Q: What does GGA-PBEsol give for CoPtPdNi$_5$ (space group P4/mmm) (+1% [110] uniaxial strain)?
A: The net spin moment is 0.71 μ_B/atom.

Q: What does OFR2 give for Pt$_5$ZnP (space group P4/mmm) (at 2.5 gigapascals)?
A: The N(E) within ~0.2 eV of E$_F$ is 0.435 states/eV per atom.